RPBE run on aluminum nitride (AlN) (P63mc), ordered substitutional alloy with C occupying 1/8 of the Al sites, wurtzite, charge-neutral Al7CN8 supercell, space group P3m1, uniaxial tension along [0001], other stress components relaxed (remark: not checked against measurements; earlier instabilities weren't tested; the crystal gives way abruptly) finished: ideal tensile strength (ITS, first local maximum in true stress) = 21.1 GPa, engineering strain corresponding to the ideal tensile strength = 8.1 %